Simulation summary

| formula | symmetry | theory | density of states within about 0.4 eV of the Fermi level [states/eV per atom] |
|---|---|---|---|
| HfTaSe (hafnium tantalum selenide) | P4/nmm, no. 129 | optB88-vdW | 0.577 |